Simulation summary

- transition state in the aqueous cleavage of the Ge-Si bond of GeH2-Si on an edge of a ten-atom cage cut from silicon and capped with H, as on a (100) face, with Si elsewhere (a cluster model of SiGe) by HF2⁻, 3 further explicit waters, etchant at 1 mol/L, direct path with no adduct; at this point: Ge-F forms, Ge-Si breaks and H transfer: ωB97M-V/SMD//B3LYP-D4 WBI(Ge–Si_leaving) 0.06, IAO net charge q(Ge) of the central atom 0.69 e, partial charge on the leaving silicon from intrinsic atomic orbital analysis -0.18 e, Wiberg bond index of the forming Ge–F bond 0.53
- aqueous Ge(OH)F2-SiH3, before any attack on the bond shown by the dash: ωB97M-V/SMD//B3LYP-D4 WBI(Ge–Si_leaving) 0.90, IAO net charge q(Ge) of the central atom 1.45 e, partial charge on the leaving silicon from intrinsic atomic orbital analysis 0.47 e, highest occupied molecular orbital (HOMO) energy -11.091 eV, LUMO eigenvalue (state may have diffuse character) 0.636 eV
- second transition state for Ge–Si bond cleavage in Ge(SiH3)(OH)F-SiH3 (SiGe cluster model) by HF in aqueous solution, 3 further explicit waters, etchant at 1 mol/L, associative path; at this point: Ge-Si breaks: ωB97M-V/SMD//B3LYP-D4 WBI(Ge–Si_leaving) 0.08, IAO net charge q(Ge) of the central atom 1.40 e, partial charge on the leaving silicon from intrinsic atomic orbital analysis -0.26 e
- the second intermediate in the aqueous cleavage of the Ge-Si bond of Ge(OH)F2-SiH3 (a cluster model of SiGe) by HF2⁻, 3 further explicit waters, etchant at 1 mol/L, associative path; at this point: adduct: ωB97M-V/SMD//B3LYP-D4 WBI(Ge–Si_leaving) 0.88, IAO net charge q(Ge) of the central atom 1.43 e, partial charge on the leaving silicon from intrinsic atomic orbital analysis 0.35 e